Calculated properties

formula, system, theory, calculated bandgap energy [eV]
alpha-ThSiO₄(110) surface, 12.6 Å thick film, HSEsol, 5.8